{"formula": "CoRuPd2Si2", "sg": "#115", "xc": "DFT-HSE06", "remark": "doubtful: the cell and its end members may not have kept one structure", "alloy formation enthalpy from the P4/nmm parent compounds CoPdSi and RuPdSi [meV/atom]": -143.6}